M-phase (P21/c) Hf0.5Zr0.5O2 (001) film with 6 layers of metal ions and vacuum on both sides, Hf and Zr in alternate planes, 2×1 cell, bare, doped with 1 Ge for Hf per 53 Å² cell, dopants in the middle layers by r2SCAN+rVV10 (remark: not checked against measurements) -> solution energy (taking up rutile GeO2 and giving off monoclinic HfO2) 0.641 eV per Ge